Simulation summary

Q: What does PBEsol on rescaled r2SCAN geometries give for an unsupported (111) film with a thickness of 0.47 nm, made of Ag in Fm-3m (2 atomic layers, 300 K, current along [10-1]) (remark: not checked against measurements)?
A: The Sharvin conductance per unit width with E<sub>F</sub> shifted by -0.2 eV is 5.73 G₀/nm, the Sharvin conductance per unit width with E<sub>F</sub> shifted by -0.1 eV is 5.94 G₀/nm, the Sharvin conductance per unit width with E<sub>F</sub> shifted by +0.1 eV is 6.12 G₀/nm and the Sharvin conductance per unit width with E<sub>F</sub> shifted by +0.2 eV is 6.01 G₀/nm.

Task: estimate the LAK on r2SCAN geometries result for an O atom (bonded to 2 In, 1 Ga and 1 Zn at 1.86 to 2.25 Å) in amorphous indium gallium zinc oxide with an atomic ratio of In:Ga:Zn = 2:3:1 (defect-free, quenched sample 2) (remark: such values missed their lab check; a learned potential made the glass).
Answer: electric quadrupole coupling constant C_Q of the O-17 nucleus 2.93 MHz

Task: estimate the CCSD(T)//ωB97X-D3(BJ) result for the gas-phase ion-pair formation e⁻ + H2O2 → OH⁺ + OH⁻ + e⁻ (parent molecule: hydrogen peroxide) (remark: not checked against measurements).
Answer: minimum energy thermochemically required for the reaction at 0 K 13.18 eV

Task: estimate the r2SCAN on r2SCAN+rVV10 geometries result for an unsupported 4-cation-layer (101) slab cleaved from ferroelectric o-ZrO<sub>2</sub> (Pca21) (polar axis c, with 3 H2O taken up on each face and 1 × (H⁺ taken off on the positive face and H⁺ added on the negative face) per 37 Å² cell) (remark: not checked against measurements; sensitive to the arrangement of H).
Answer: electron potential energy in vacuum outside the positive polar surface minus that outside the negative one -0.36 eV

Task: estimate the HSE06-D3//r2SCAN+rVV10 result for ClF<sub>3</sub> adsorbed at the bare (101) facet of anatase-phase TiO<sub>2</sub> (coverage 0.86 per nm², intact) (remark: not checked against measurements; at best metastable, as a reacted form is lower in r2SCAN+rVV10).
Answer: ΔE<sub>ads</sub> (negative means binding) -0.79 eV

Task: estimate the transition-state theory on r2SCAN+rVV10 result for tetrakis(dimethylamido)hafnium adsorbed on a full inhibitor layer of bis(dimethylamino)dimethylsilane (bound by SiMe2(NMe2)2 → SiC4H12N* + C2H6N*; 1.3 per nm²), less one molecule per cell, on clean W(110) (1.48 nm² cell, gas at 10 Pa) (remark: not checked against measurements; with estimated vibrations).
Answer: log10 θ<sub>eq</sub> of the intact molecule at 250 °C, neglecting reactions 0.0

Q: What does CCSD(T)//ωB97X-D3(BJ) give for dissociative electron ionisation of an isolated PBr molecule (products: P, Br⁺, 2 e⁻) (remark: not checked against measurements)?
A: The minimum energy thermochemically required for the reaction at 0 K is 14.27 eV.

Task: estimate the r²SCAN result for an O atom (bonded to 1 In and 2 Ga; 3.75 Å from the defect) at an O vacancy (charge 0; the missing O was bonded to 1 In and 2 Ga; nearest metals In at 1.6 Å, Ga at 1.7 Å, Ga at 2.9 Å, In at 3.1 Å and Zn at 3.4 Å) in amorphous indium gallium zinc oxide with an atomic ratio of In:Ga:Zn = 1:2:1 (remark: not checked against measurements; a learned potential made the glass; includes a lasting rearrangement of the glass; with the core hole its sign may differ).
Answer: initial-state O 1s core-level binding energy shift relative to the O average in the defect-free film 0.24 eV and change in the atom's initial-state O 1s binding energy on introducing the defect -0.33 eV